{"compound": "bare W(110) versus amorphous Si3N4 with 4.3 NH2 and 4.3 NH per nm²", "system": "initial uptake of Mo(CO)6 after the inhibitor butyltrihydroxysilane (100 Pa; a layer with a one-molecule gap in each cell wherever it stays), precursor pressure at the surface 10 Pa", "method": "transition-state theory on optB88-vdW//r²SCAN+rVV10 (no better than guessing on published processes)", "remark": "r2SCAN+rVV10 missed its lab check on sticking probabilities; first steps on ideal surfaces, not a film's selectivity; one patch of a glass that a learned potential made; the limits are for a further step that takes 1 s or no time; the slab has a lower form; this approach missed its lab check on selectivity; uptake on Si3N4 may be too high; uptake on W(110) is rough", "lower limit of log10 of the uptake rate on W(110) over that on Si3N4 (150 °C)": -22.6, "lower limit of log10 of the uptake rate on W(110) over that on Si3N4 (250 °C)": -18.6, "lower limit of log10 of the uptake rate on W(110) over that on Si3N4 (350 °C)": -15.9, "upper limit of log10 of the uptake rate on W(110) over that on Si3N4 (150 °C)": -20.0, "upper limit of log10 of the uptake rate on W(110) over that on Si3N4 (250 °C)": -16.5, "upper limit of log10 of the uptake rate on W(110) over that on Si3N4 (350 °C)": -14.1}